Calculated properties

With r2SCAN, we obtain for Sr₂Pd₆Sb₃ (space group P6̄2m) an absorption cross section per particle volume (C_abs/V) for a small sphere immersed in water, 400 to 700 nm of 20 μm²/μm³ and an absorption cross section per particle volume (C_abs/V) for a small sphere immersed in water, 700 to 1350 nm of 5.7 μm²/μm³.
Calculations on Pd₅Si₃ (space group C2/c) with r2SCAN yield an absorption cross section per particle volume (C_abs/V) for a small sphere immersed in water, 400 to 700 nm of 18 μm²/μm³ and an absorption cross section per particle volume (C_abs/V) for a small sphere immersed in water, 700 to 1350 nm of 5.9 μm²/μm³.
Calculations on Hf3Ru4Ge (space group Pmmm) with r2SCAN yield an absorption cross section per particle volume (C_abs/V) for a small sphere immersed in water, 400 to 700 nm of 8.3 μm²/μm³ and an absorption cross section per particle volume (C_abs/V) for a small sphere immersed in water, 700 to 1350 nm of 3.5 μm²/μm³.
Calculations on FeNiPt₂ (space group P4/mmm) with r2SCAN yield an absorption cross section per particle volume (C_abs/V) for a small sphere immersed in water, 400 to 700 nm of 10 μm²/μm³ and an absorption cross section per particle volume (C_abs/V) for a small sphere immersed in water, 700 to 1350 nm of 3.8 μm²/μm³.
Calculations on La₂PdIn₃ (space group Pmm2) with r2SCAN yield an absorption cross section per particle volume (C_abs/V) for a small sphere immersed in water, 400 to 700 nm of 18 μm²/μm³ and an absorption cross section per particle volume (C_abs/V) for a small sphere immersed in water, 700 to 1350 nm of 5.8 μm²/μm³.
With r²SCAN+rVV10, we obtain for La₆InSe₅ (space group C2/m) an absorption cross section per particle volume (C_abs/V) for a small sphere immersed in water, 400 to 700 nm of 25 μm²/μm³ and an absorption cross section per particle volume (C_abs/V) for a small sphere immersed in water, 700 to 1350 nm of 13 μm²/μm³.
Calculations on Y5MgAg6 (space group Immm) with r2SCAN yield an absorption cross section per particle volume (C_abs/V) for a small sphere immersed in water, 400 to 700 nm of 33 μm²/μm³ and an absorption cross section per particle volume (C_abs/V) for a small sphere immersed in water, 700 to 1350 nm of 6.3 μm²/μm³.
With r2SCAN, we obtain for CaAu₆Zn (space group P4/mmm) an absorption cross section per particle volume (C_abs/V) for a small sphere immersed in water, 400 to 700 nm of 27 μm²/μm³ and an absorption cross section per particle volume (C_abs/V) for a small sphere immersed in water, 700 to 1350 nm of 3.9 μm²/μm³.
With r2SCAN, we obtain for BaSr2LaIn4 (space group R-3m) an absorption cross section per particle volume (C_abs/V) for a small sphere immersed in water, 400 to 700 nm of 25 μm²/μm³ and an absorption cross section per particle volume (C_abs/V) for a small sphere immersed in water, 700 to 1350 nm of 6.4 μm²/μm³.
With r2SCAN, we obtain for SrTl2 (space group P63/mmc) an absorption cross section per particle volume (C_abs/V) for a small sphere immersed in water, 400 to 700 nm of 15 μm²/μm³ and an absorption cross section per particle volume (C_abs/V) for a small sphere immersed in water, 700 to 1350 nm of 2.7 μm²/μm³.
Calculations on La₃Rh₂Cu₄ (space group C2/m) with r2SCAN yield an absorption cross section per particle volume (C_abs/V) for a small sphere immersed in water, 400 to 700 nm of 14 μm²/μm³ and an absorption cross section per particle volume (C_abs/V) for a small sphere immersed in water, 700 to 1350 nm of 5.5 μm²/μm³.
Calculations on Nd₃Tl₅ (space group Cmcm) with r2SCAN yield an absorption cross section per particle volume (C_abs/V) for a small sphere immersed in water, 400 to 700 nm of 14 μm²/μm³ and an absorption cross section per particle volume (C_abs/V) for a small sphere immersed in water, 700 to 1350 nm of 4.7 μm²/μm³.